DFT results

| Formula | Symmetry | Functional | Volume [A^3/atom] |
|---|---|---|---|
| Hf4Ga2CN | P-3m1 | PET-MAD-S 1.6 (machine-learned potential) | 15.8 |
| Ag2CdSiSTe3 | Cm, no. 8 | DFT-PBEsol | 27.9 |